Calculated properties

inverse perovskite AlSc3C by HSE06 + spin-orbit coupling => Seebeck coefficient α at 300 K without doping -30 uV/K, Seebeck coefficient α at 600 K without doping -34 uV/K, Seebeck coefficient α at 900 K without doping -26 uV/K
Ag3AsS3 in R3c by HSE06 + spin-orbit coupling => Seebeck coefficient α at 900 K without doping 0 uV/K